DFT results

crystal; space group; case; functional; remark; result
rammelsbergite (nickel diarsenide); Pnnm; (010)-oriented surface, d_slab = 11.5 Å; MACE-MPA-0 (machine-learned potential); -; surface energy σ 0.71 J m-2
MoWS2Te2; P3m1; As substitutional on S (As_S) (next to 3 Mo), 1/8 substitution; rev-vdW-DF2; -; "lattice parameter a 3.365 Å; c 13.19 Å; mean dopant-site bond length (CN = 3) 2.541 Å; change in average atomic volume 0.226 %"
ordered Ga0.5Al0.5N; R-3m; -; PBE; -; "lattice parameter a 2.951 Å; c 14.46 Å; volumetric mass density 5.696 g cm⁻³; avg. NN distance rNN 2.071 Å; mean bond length at the Ga site for 6-fold coordination 2.120 Å"
Mn3Ge; Pm-3m; (111)-oriented surface, d_slab = 8.3 Å; PBEsol; doubtful; magnetic moment per atom 1.38 μ_B/atom
Ni2CoFe3; C2/m; (010)-oriented surface, d_slab = 3.6 Å; r2SCAN; -; magnetic moment per atom 2.13 μ_B/atom
zirconium pentatelluride; -; neutral Te vacancy (V_Te) (next to 1 Te and 2 Zr) in a sheet, cell size N_atoms = 36; PBEsol; doubtful: the k-points may have missed a band edge, or a crossing of bands; conduction band minimum below the vacuum level 4.48 eV
GeSi2N4; P21/m; C substituting for N (site 3 of 4), 1 in 16; LDA; -; "total magnetization of the cell 0.999 μ_B; largest on-site spin moment 0.340 μ_B"
Si4Ge3Sn; P3m1; neutral Si vacancy (next to 4 Si), 32-atom cell; GFN1-xTB (tight binding); -; average DOS within approximately ±0.4 eV of the Fermi level 0.265 states/eV per atom
ZnCd5S6; P3m1; Se substitutional on S (Se_S) (site 3 of 6), 1/18 substitution; LDA; -; "calculated largest eigenvalue gap in the neighborhood of the Fermi level 0.835 eV; calculated HOMO-LUMO gap 0.835 eV"
PdNi; R-3m; (10-10) surface, 4.7 Å film; PBE; -; "avg. NN distance rNN 2.466 Å; z_max − z_min of the slab's atomic positions 3.538 Å; minimum interatomic distance 2.397 Å"
rock-salt TiC; Fm-3m; Hf substituting for Ti, 1 in 16; PBE; -; average DOS within approximately ±0.4 eV of the Fermi level 0.154 states/eV per atom
Ga6P5As; P3m1; neutral As antisite on the P site (As_P) (site 2 of 5), supercell size: 36 atoms, reference: pure elements; r2SCAN; doubtful: it includes the strain energy of another functional's geometry; formation energy 0.18 eV